AuIn4 (space group C2/m), +2% biaxial strain in the (100) plane by PBEsol -> lattice constant a 5.974 Å, lattice constant b 3.623 Å, lattice constant c 11.29 Å, density 9.026 g/cm³, mean distance to the nearest neighbour 2.942 Å, shortest distance from Au to its first shell of neighbours 2.807 Å
NbWS2Se2 (space group P3m1) by PBE+D3(BJ) -> lattice constant a 3.284 Å, lattice constant c 12.30 Å, density 7.209 g/cm³, mean distance to the nearest neighbour 2.477 Å
Cd3HgZn2Se6 (space group P3m1) by PBE -> lattice constant a 4.264 Å, lattice constant c 21.12 Å, density 5.705 g/cm³, mean distance to the nearest neighbour 2.585 Å, shortest distance from Hg to its first shell of neighbours 2.680 Å, longest distance from Hg to its first shell of neighbours 2.694 Å
PbHfO2S (space group P4/mmm), under 12 GPa pressure by PBE -> lattice constant a 4.041 Å, lattice constant c 4.967 Å, density 9.207 g/cm³, mean distance to the nearest neighbour 2.281 Å, shortest distance from S to its first shell of neighbours 2.483 Å, longest distance from S to its first shell of neighbours 2.858 Å
Lu2CoIn3 (space group P63/mmc), under uniaxial strain of +2.4% in the [0001] direction by PBEsol -> lattice constant a 5.716 Å, lattice constant c 8.855 Å, density 9.987 g/cm³, mean distance to the nearest neighbour 2.891 Å, shortest distance from In to its first shell of neighbours 2.752 Å, longest distance from In to its first shell of neighbours 3.341 Å
PbZnTe2 (space group R-3m) by PBEsol -> lattice constant a 4.236 Å, lattice constant c 21.32 Å, density 7.936 g/cm³, mean distance to the nearest neighbour 2.951 Å
AlSb (space group R-3m) by PBE -> lattice constant a 3.272 Å, lattice constant c 15.05 Å, density 5.311 g/cm³, mean distance to the nearest neighbour 3.140 Å [measured: AlSb (cubic, F-43m): density = 4.26 g/cm³ (298 K)]
NbO2 (space group C2/m) by r2SCAN -> lattice constant a 13.20 Å, lattice constant b 3.867 Å, lattice constant c 6.838 Å, density 5.112 g/cm³, mean distance to the nearest neighbour 1.928 Å, β of the conventional cell 111.5 ° [measured: NbO2 (I41/a): density = 5.9 g/cm³ (X-ray)]
monoclinic InGaO3 (space group C2/m), under uniaxial strain of -1.5% in the [010] direction by PBEsol -> lattice constant a 13.09 Å, lattice constant b 3.184 Å, lattice constant c 6.029 Å, density 6.275 g/cm³, mean distance to the nearest neighbour 1.899 Å, shortest distance from Ga to its first shell of neighbours 1.829 Å
ErNiP (space group P63/mmc) by PBE -> lattice constant a 3.879 Å, lattice constant c 15.20 Å
Ti2V2Si3Ge (space group Pm), under uniaxial strain of +1% in the [010] direction by r2SCAN -> lattice constant a 4.900 Å, lattice constant b 3.677 Å, lattice constant c 6.325 Å, density 5.167 g/cm³, mean distance to the nearest neighbour 2.466 Å, shortest distance from Si to its first shell of neighbours 2.367 Å
hexagonal Mg2Ni, under 20 GPa pressure by PBE -> lattice constant a 4.859 Å, lattice constant c 12.36 Å, density 4.230 g/cm³, mean distance to the nearest neighbour 2.481 Å, shortest distance from Ni to its first shell of neighbours 2.430 Å, longest distance from Ni to its first shell of neighbours 2.523 Å [measured: Mg2Ni (Mg2Ni type, P6222) at ambient pressure: density = 3.46 g/cm³; Mg2Ni (P6222) at ambient pressure: a = 5.216, c = 13.2 Å]
In2PAs (space group Pmn21), -0.5% uniaxial strain along [100] by PBE -> lattice constant a 4.262 Å, lattice constant b 8.585 Å, lattice constant c 6.068 Å, density 5.019 g/cm³, mean distance to the nearest neighbour 2.598 Å, shortest distance from In to its first shell of neighbours 2.579 Å
Ba4FeNiO8 (space group Pc), +2.25% (001) biaxial strain by PBE -> lattice constant a 6.260 Å, lattice constant b 7.882 Å, lattice constant c 11.30 Å, density 5.380 g/cm³, mean distance to the nearest neighbour 2.050 Å, shortest distance from Fe to its first shell of neighbours 1.784 Å
YGaAlN3 (space group P21), under uniaxial strain of +1.6% in the [010] direction by PBE -> lattice constant a 5.827 Å, lattice constant b 5.307 Å, lattice constant c 5.884 Å, density 4.782 g/cm³, mean distance to the nearest neighbour 1.974 Å, shortest distance from N to its first shell of neighbours 1.894 Å
NiAl3 (space group R-3m) by PBE -> lattice constant a 2.863 Å, lattice constant c 24.64 Å, density 3.978 g/cm³, mean distance to the nearest neighbour 2.553 Å, shortest distance from Al to its first shell of neighbours 2.467 Å, longest distance from Al to its first shell of neighbours 2.863 Å [measured: NiAl3 (ε, Pnma): density = 3.95 g/cm³]